First-principles data

Task: estimate the PET-OMat-S (machine-learned potential) result for Ge5S4Se (space group C2/m) (remark: without LO-TO splitting).
Answer: maximum zone-center phonon frequency (no LO-TO splitting) 212 1/cm

Task: estimate the SevenNet-0 (machine-learned potential) result for Ga2BiSbO8 (space group Cmmm).
Answer: lowest zone-center optical phonon frequency (negative if imaginary) 90.81 1/cm

Task: estimate the PBEsol+SOC result for AgAl4 (space group R-3m).
Answer: near-Fermi-level density of states (DOS, window half-width ≈ 0.2 eV) 0.352 states/eV per atom

Q: What does r²SCAN give for Ti3Si4C7 (space group R3m) (+1% biaxial strain in the (10-10) plane)?
A: The average volume per atom is 11.7 Å³/atom.

Q: What does r2SCAN+D3(BJ) give for Ti3S5Se (space group Cm)?
A: The average Ti-site bond length (6 nearest neighbors) is 2.437 Å.

Task: estimate the PBEsol result for V2IrC (space group R3m) (-0.5% uniaxial strain along [11-20]).
Answer: average volume per atom 11.2 Å³/atom

Task: estimate the r²SCAN result for Zn3S2Te (space group P63mc).
Answer: hole effective mass m_h* harmonically averaged over directions 0.333 mₑ

Task: estimate the PBEsol+DMFT result for ScTi2N3 (space group P-3m1).
Answer: maximum PM-phase persistent d-shell moment 0.109 μB, max. d-shell μ_inst 1.407 μB and ratio of the quasiparticle effective mass to the band mass 1.159

Task: estimate the r²SCAN result for WMoPt2 (space group P4/mmm) (on the lattice of WMoRh2).
Answer: near-Fermi-level density of states (DOS, window half-width ≈ 0.2 eV) 0.891 states/eV per atom

Q: What does PBEsol give for BeInAlSe3S (space group P1)?
A: The enthalpy of formation is -0.75 eV/atom.

Task: estimate the PET-OMat-S (machine-learned potential) result for CdZnTe2 (space group Pmm2) (-2% biaxial strain in the (001) plane).
Answer: lowest zone-center optical phonon frequency (negative if imaginary) 27.92 1/cm

Q: What does PBEsol give for Si5Ge3 (space group Cm)?
A: The average volume per atom is 20.9 Å³/atom.

Q: What does r2SCAN+SOC give for TaRh2 (space group Cmmm)?
A: The enthalpy of formation is -0.64 eV/atom.

Task: estimate the PBEsol result for BaCa2PSb (space group P4mm).
Answer: ε(0) 14.2

Task: estimate the r²SCAN result for Ga2InN2As (space group P3m1).
Answer: near-Fermi-level density of states (DOS, window half-width ≈ 0.2 eV) 0.087 states/eV per atom, polarization-averaged intraband plasma energy 2.141 eV, free-carrier plasma energy in the ab plane 2.431 eV, intraband plasma frequency ω_p (E ∥ c) 1.391 eV, directionally averaged resistivity–mean free path product 61.79 10⁻¹⁶ Ω m² and in-plane ρλ product 49.22 10⁻¹⁶ Ω m²

Task: estimate the PET-MAD-S 1.6 (machine-learned potential) result for perite (PbBiO2Cl).
Answer: mean phonon thermal conductivity κ_ph at a temperature of 300 K 2.237 W/m-K and direction-averaged lattice contribution to the thermal conductivity at 300 K with every element isotopically pure 2.240 W/m-K

Q: What does TM give for ZrPt2Se4Te2 (space group P3m1)?
A: The near-Fermi-level density of states (DOS, window half-width ≈ 0.2 eV) is 0.229 states/eV per atom.

Q: What does PBEsol give for MgIrRhAl (space group F-43m)?
A: The elastic tensor component C44 is 113.7 GPa, the polarization-averaged intraband plasma energy is 6.649 eV, the directionally averaged resistivity–mean free path product is 10.63 10⁻¹⁶ Ω m², the ν_H is 0.261, the longitudinal sound speed in the polycrystalline material is 5.622 km s⁻¹ and the polycrystalline shear wave velocity is 3.197 km s⁻¹.

Task: estimate the GFN1-xTB (tight binding) result for SnPbGe3Si3 (space group Pm) (+1.6% biaxial strain in the (001) plane).
Answer: E_strained − E_unstrained 3.702 meV/atom and mean biaxial stress (tension positive) 1.357 GPa

Task: estimate the OFR2 result for Pt2SnSiS2 (space group P21).
Answer: average volume per atom 17.7 Å³/atom

Task: estimate the PBEsol result for Ca5Sb2OTe (space group P4/mmm).
Answer: average volume per atom 26.5 Å³/atom

Task: estimate the SG4 result for SnGeSi6 (space group Cm).
Answer: enthalpy of formation 0.07 eV/atom

Q: What does GFN1-xTB (tight binding) give for wurtzite GaN (space group P63mc) (+1.5% shear strain between [0001] and [1-100])?
A: The E_strained − E_unstrained is 0.386 meV/atom and the τ is 0.632 GPa.

Task: estimate the HSE06 result for Li3N (space group Pm-3m).
Answer: calculated electronic band gap 1.67 eV
Measurements on Li3N (P6/mmm) find a band gap of 2.2 eV (300 K).